DFT results

[LMBJ] bismuth oxyselenide in I4/mmm: calculated widest band gap in the vicinity of the Fermi level = 1.247 eV, calculated gap between the highest occupied and lowest unoccupied levels = 1.247 eV
[HSE06] BeZnTeS in Cm: CBM effective mass = 0.38 m0
[LDA] titanium monosilicide(0 1 0) surface in Cmmm, 8.3 Å film (remark: doubtful: it includes the strain energy of another functional's geometry): γ_surf = 1.51 J/m2
[PBEsol] AuSb(0 1 0) surface in Pnma, 7.6 Å film: mean nearest-neighbor separation = 2.722 Å, slab thickness between the outermost nuclei = 6.065 Å, min. internuclear distance = 2.686 Å
[r2SCAN] Sc8Ir2CuAu3In2 in Pm: average DOS within approximately ±0.4 eV of the Fermi level = 0.584 states/eV per atom, Sc4IrCu2In–Sc4IrAu2In mixing energy (R-3m endmembers as reference) = 1.134 meV/atom
[HSE06] Cd3HgSe2Te2 in Cmm2, phosphorus substitutional on selenium, 1 in 8: calculated widest band gap in the vicinity of the Fermi level = 0.857 eV, calculated gap between the highest occupied and lowest unoccupied levels = 0.000 eV
[PBEsol] RbK2SbBr6 in R3, neutral rubidium vacancy, 40-atom cell, from the pure elements: E_f = 3.93 eV
[r2SCAN] TaNiSi in Pnma, (100) surface, 9.2 Å film: average DOS within approximately ±0.2 eV of the Fermi level = 0.826 states/eV per atom